Computed values

crystal; system; functional; remark; result
clean (001)-oriented monoclinic HfO2 surface; O atom (bonded to O and 2 Hf of the surface) of adsorbed atomic O, adsorption density 0.95 nm⁻²; r2SCAN on r2SCAN+rVV10 geometries; the surface is metastable, as it has a lower form; Bader charge of O (ground state) -0.68 e
4H-silicon carbide; defect pair of Cl incorporated on the C sublattice and vanadium incorporated on the Si sublattice, 4H polytype, charge +1, spin 3/2, on the quasi-cubic site of C and the quasi-cubic site of Si, about Cs symmetry, nucleus: Si with 4 C at 1.85 to 1.93 Å, 2.7 Å from the atom with the most spin, mean of 2 alike; DD-PBE0 on HSE06 geometries; -; net spin on the atom (in its Voronoi cell) 0.020 electrons